DFT results

Formula & Case & Method & Remark & Common logarithm of the uptake-rate ratio hydroxylated Si/SiO2 at 150 °C & Common logarithm of the uptake-rate ratio hydroxylated Si/SiO2 at 250 °C \\
\hline
Si(100)-(2×1) with one H and one OH per dimer, OH on the same side of the row throughout, versus amorphous SiO2 carrying 4.1 OH per square nanometre & initial uptake of tricarbonyl(trimethylenemethane)ruthenium with no inhibitor, precursor at 10 Pa & transition-state theory on ωB97M-V//r²SCAN+rVV10 (no better than guessing on published processes) & r2SCAN+rVV10 missed its lab check on sticking probabilities; first steps on ideal surfaces, not a film's selectivity; one patch of a glass that a learned potential made; the reference surface relaxed to a lower form; the slab has a lower form; this approach missed its lab check on selectivity & -6.7 & -5.3 \\